Calculated properties

[RPBE//rev-vdW-DF2] AlH2Cl* dissociation to AlHCl* + H* on the IrAl(110) surface exposing both Al and Ir (remark: this method puts whole depositions too far uphill; a bond is so stretched that an adsorbate may be little more than its pieces): reaction energy (each species adsorbed separately) = -0.25 eV
[optB88-vdW//rev-vdW-DF2] reaction Ni(CH3CH(CH2)CH3)Cl* → NiCl* + CH3CH(CH2)CH3* on Al/Ni-terminated NiAl(110) (remark: this method puts whole depositions too far uphill): reaction energy (each species adsorbed separately) = 0.47 eV
[optB88-vdW//rev-vdW-DF2] CH3CHCHCH2* → CH2CHCHCH2* + H* on Ru(10-15) (remark: not checked against measurements): reaction energy (each species adsorbed separately) = -0.51 eV
[optB88-vdW//rev-vdW-DF2] the reaction Rh(CH3C(O)CHC(CH2)O)(acac)* → Rh(acac)* + CH3C(O)CHC(CH2)O* on Si-terminated MnP-type RhSi(011) (axes b < a < c), acac: acetylacetonate (remark: this method puts whole depositions too far uphill): reaction energy (each species adsorbed separately) = -1.32 eV
[optB88-vdW//rev-vdW-DF2] the reaction NH3* → NH2* + H* on Mo(110) precovered with 1.7 C6H6 per nm², 1.75 nm² cell (remark: not checked against measurements): reaction energy (each species adsorbed separately) = -1.01 eV
[PBE0-D3(BJ) on r²SCAN+rVV10 geometries] a-SiO2 (1 OH per 6 Si, Si36O75H6 supercell), reaction Si-OH + HF → Si-F + H2O of one molecule with one Si-OH bond, at one 1.6 Å bond selected for low product energy, attacked Si coordinated by 4 O, leaving O by 1 H and 1 Si, Si–O–H angle 118° (remark: the same calculation in r2SCAN+rVV10 missed its lab check on reaction energies; the glass is a bond-switching model): reaction energy (from the free gas and the empty glass, with the by-product removed to the gas, negative if favourable) = -0.33 eV
[r²SCAN+rVV10//rev-vdW-DF2] the reaction MoOCl4* → MoOCl3* + Cl* on Mo/Si-terminated tetragonal MoSi2(110) (remark: this method puts whole depositions too far uphill): reaction energy (each species adsorbed separately) = -0.78 eV
[optB88-vdW//r²SCAN+rVV10] bare Cu(111) slab, reaction Zr(NMe2)4 → Zr(NMe2)3* + NMe2* (Zr(NMe2)4 = tetrakis(dimethylamido)zirconium) at a full inhibitor layer of butanethiol (bound by BuSH → C4H9S* + ½ H2; 6.1 per nm²), less one molecule per cell,, 1.48 nm² supercell (remark: not checked against measurements; a product has no bond to the surface, and might desorb; a surface atom is drawn up, over an unknown barrier): reaction energy (from the separated reactants to the adsorbed products) = 1.63 eV
[optB88-vdW//rev-vdW-DF2] the reaction cyclo[CH2CH2CH2CH2CH2CH2]* → cyclo[CH2CH2CH2CH2CH2CH]* + H* on Si-terminated Mo3Si(110) (remark: not checked against measurements): reaction energy (each species adsorbed separately) = 0.31 eV
[rev-vdW-DF2] the reaction CH3Br* → CH3* + Br* on Si-terminated C49-TiSi2(021) (axes a < c < b) (remark: not checked against measurements): reaction energy (each species adsorbed separately) = -2.22 eV
[r²SCAN+rVV10] hydrogenated amorphous silicon (a-Si:H) containing 10% hydrogen (H12Si108 supercell), reaction Si-Si + HF → Si-F + H-Si of one molecule with one Si-Si bond, at a 2.36 Å bond chosen as representative, where the Si under attack is bound to 4 Si and the departing Si to 4 Si, the latter's back bonds at 88°, 102° and 111° to the bond (remark: this method missed its lab check on reaction energies; a learned potential made the glass; other bonds change too; some cells of the glass have a lower form): reaction energy (from the free gas and the empty glass, negative if favourable) = 0.12 eV
[RPBE//rev-vdW-DF2] dissociation of NH3* into NH2* and H* on the Si-terminated TiSi(210) surface (lattice parameters b < c < a) (remark: not checked against measurements): reaction energy (each species adsorbed separately) = 0.43 eV
[optB88-vdW//rev-vdW-DF2] θ-CuAl2(001), Al-terminated: cyclo[CH2CH2CH2CH2CH2CH2CH2CH2]* → cyclo[CH2CH2CH2CH2CH2CH2CH2CH]* + H* (remark: not checked against measurements): reaction energy (each species adsorbed separately) = 0.30 eV
[ωB97M-V//r²SCAN+rVV10] a-SiO2 (4.1 OH/nm²), reaction [C2H3O2]* + Ta(NMe2)5 → NMe2* + [C2H3O2]Ta(NMe2)4 (Ta(NMe2)5 = pentakis(dimethylamido)tantalum) at a full inhibitor layer of acetic acid (bound by AcOH + OH* → C2H3O2* + H2O; 3.4 per nm²), less one molecule per cell,, 1.45 nm² supercell (remark: not checked against measurements; one patch of a glass that a learned potential made; the slab has a lower form): reaction energy (from the separated reactants to the adsorbed products) = -0.95 eV
[RPBE//rev-vdW-DF2] elementary step *HCl + *O → *OH + *Cl on the Si-terminated (011) surface of IrSi (lattice parameters b < a < c) (remark: not checked against measurements): reaction energy (each species adsorbed separately) = -2.53 eV
[optB88-vdW//rev-vdW-DF2] surface reaction TaI5* + AlCl2* ⟶ TaI4* + AlCl2I* on the Al-terminated Al3Ta(110) slab (remark: this method puts whole depositions too far uphill): reaction energy (each species adsorbed separately) = -1.67 eV